Formula	Symmetry	Functional	Bare plasma frequency ω_pl [eV]	Root-mean-square Fermi velocity [×10⁵ m/s]	Product of electrical resistivity ρ and carrier mean free path λ [×10⁻¹⁶ Ω m²]	Lowest plasma frequency ω_p [eV]	Maximum Drude plasma frequency [eV]	ρλ product along the best axis [×10⁻¹⁶ Ω m²]
ZnAg₅Mg₂	Pbam, no. 55	r2SCAN	7.87	12.3	10.2	7.68	8.20	9.44